Formula; Symmetry; Method; Formation enthalpy [eV atom⁻¹]
Sr2Na4SeS3; Cm; SevenNet-0 (machine-learned potential); -1.5